First-principles data

Formula	Space group	System	Method	Remark	Result
AgH₄MoNS₄	No. 82	-	r2SCAN+D3(BJ)	-	lowest q = 0 optical phonon frequency ν_opt (minus sign if imaginary) -179.9 1/cm
Sr₂CAs₂ClBr	No. 8	-	DFT-r2SCAN	-	lowest q = 0 optical phonon frequency ν_opt (minus sign if imaginary) 37.36 1/cm
In₂Ge₂ScGaSe₆	No. 5	-	DFT-PBEsol	-	lowest q = 0 optical phonon frequency ν_opt (minus sign if imaginary) -46.01 1/cm
VMn₂Cd	No. 65	-	PBEsol+DMFT	-	largest local d moment surviving at long times in the paramagnet 2.885 μB; highest instantaneous on-site magnetic moment of the d electrons 3.250 μB
SrCa2SSe2	Immm	-1.2% biaxial strain in the (001) plane	GW (G0W0@r2SCAN)	-	computed minimum direct energy gap 4.337 eV
RbIrSe₂	No. 166	-	DFT-PBEsol	-	computed energy gap 0.8 eV
CaHgO₂	No. 166	ε_[112̄0] = +4.5%, uniaxial	DFT-PBEsol	-	average volume per atom 17 Å³ per atom
YNiP	No. 194	-	DFT-r2SCAN	without LO-TO splitting	highest phonon wavenumber at q = 0 (without LO–TO splitting) 357 1/cm
MgScAgNi	No. 216	-	DFT-r2SCAN	-	electrical resistivity at 300 K 13 micro-ohm cm
Li2H6S3O	Cm	-	SevenNet-0+D3(BJ) (machine-learned potential)	-	ΔHf -0.7 eV atom⁻¹
Ga₂AlPAs₂	No. 119	-	DFT-PBEsol	-	lowest q = 0 optical phonon frequency ν_opt (minus sign if imaginary) 78.83 1/cm
CaYAgTe₃	No. 63	-	DFT-HSE06	-	computed minimum direct energy gap 1.641 eV